Computed values

We ran r²SCAN on a H interstitial in rutile GeO<sub>2</sub> [P4<sub>2</sub>/mnm] (defect charge of +1) and found that its on-site force constant of H along the softest direction is 3.0 eV/Å², its on-site IFC of H (intermediate axis) is 5.8 eV/Å² and its on-site force constant of H along the stiffest direction is 37.6 eV/Å².